MnGa4 [R-3m] was studied in GGA-PBEsol, where its lattice parameter along the a axis equals 7.803 Å and its c-axis lattice parameter equals 4.776 Å.

An indium-for-gallium substitution (In_{Ga}) in GaMgPt5 [P4/mmm] (substituted fraction x = 1/4) was studied in optB88-vdW, where its electronic density of states near the Fermi level (within about 0.4 eV) equals 0.751 states/eV per atom.

The (100) surface of Au2Ag12In5 [C2/m] (13.1 Å film) was studied in GGA-PBEsol, where its surface energy γ equals 0.85 J/m^2.

TaFeGa5 [P4/mmm] was studied in TASK, where its electronic density of states near the Fermi level (within about 0.4 eV) equals 0.426 states/eV per atom.

Within r²SCAN, the (110) facet of rock-salt OZn (9.1 Å slab) is found to have a nearest-neighbor distance averaged over all atoms of 2.046 Å, a separation of the film's two opposite outermost atomic planes of 7.449 Å and a smallest interatomic separation of 2.023 Å.

MoNbPd4 [Pmmm] was studied in r²SCAN, where its electronic density of states near the Fermi level (within about 0.2 eV) equals 0.615 states/eV per atom.

Mg substituting for Zn in Y4CuZn2Ga [R-3m] (1 in 8) was studied in optPBE-vdW (remark: doubtful: it includes the strain energy of another functional's geometry), where its substitutional energy equals 0.70 eV.

Within HSE, a neutral sodium vacancy (V_{Na}) (site 1 of 3) in Na2O3S [P-3] (36-site supercell, all Δμ = 0 relative to the elemental phases) (remark: doubtful: it includes the strain energy of another functional's geometry) is found to have an E_f of 4.21 eV.